{"compound": "Pb5SnTe6", "space_group": "C2/m", "system": "+0.75% biaxial strain in the (100) plane", "method": "GGA-PBEsol", "softest optical mode frequency at q = 0 (negative if unstable) [cm^-1]": 33.60}
{"compound": "Pb3ZnSTe2Se", "space_group": "Pm", "system": "+2.4% uniaxial strain along [001], other dimensions held", "method": "GGA-PBEsol", "softest optical mode frequency at q = 0 (negative if unstable) [cm^-1]": 31.83}
{"compound": "Ga2SSe2", "space_group": "Cm, No. 8", "system": "-4.5% (100) biaxial strain, out-of-plane dimension fixed", "method": "rVV10", "softest optical mode frequency at q = 0 (negative if unstable) [cm^-1]": 36.41}
{"compound": "Ba3MoO6", "space_group": "C2/m", "method": "r²SCAN", "softest optical mode frequency at q = 0 (negative if unstable) [cm^-1]": 68.36, "average electronic part of the relative permittivity": 4.468, "static refractive index n(0) averaged over directions": 2.114}
{"compound": "tetragonal potassium azide", "space_group": "I4/mcm, No. 140", "method": "GGA-PBEsol", "softest optical mode frequency at q = 0 (negative if unstable) [cm^-1]": 93.15, "average electronic part of the relative permittivity": 2.602, "static refractive index n(0) averaged over directions": 1.613, "extraordinary minus ordinary refractive index": -0.238, "lab value": "electronic permittivity = 2.3, size of the birefringence = 0.14 (at 589 nm, approximate value)"}
{"compound": "Cu2HfRb2S4", "space_group": "C222, No. 21", "method": "GGA-PBEsol", "softest optical mode frequency at q = 0 (negative if unstable) [cm^-1]": 52.97}
{"compound": "PdSi2Ti", "space_group": "Pmn2_1, No. 31", "method": "GGA-PBEsol", "softest optical mode frequency at q = 0 (negative if unstable) [cm^-1]": 93.76, "electron-phonon coupling strength λ": 0.456, "300 K electron mean free path [nm]": 2.998}
{"compound": "CdHg3ZnSe5", "space_group": "Imm2", "system": "at 2 GPa", "method": "PET-MAD-S 1.6 (machine-learned potential)", "softest optical mode frequency at q = 0 (negative if unstable) [cm^-1]": 13.13}